{"formula": "Y3Sc4AlN8", "sg": "Pmmm", "xc": "DFT-PBEsol", "E_f [eV per atom]": -1.76}
{"formula": "monoclinic hafnium dioxide", "xc": "r2SCAN+rVV10", "remark": "doubtful: it includes the strain energy of another functional's geometry", "E_f [eV per atom]": -3.99, "measured": "formation enthalpy -1144.7 kJ/mol (monoclinic, 298 K)"}